Computed values

formula	symmetry	theory	remark	ΔE_mix vs. Imm2 GaAl₂B₂N₅ and Imm2 GaAl₂B₂P₅ [meV atom⁻¹]
Al₂B₂GaN₃P₂	Cm, #8	DFT-PBEsol	doubtful: the cell and its end members may not have kept one structure	276.6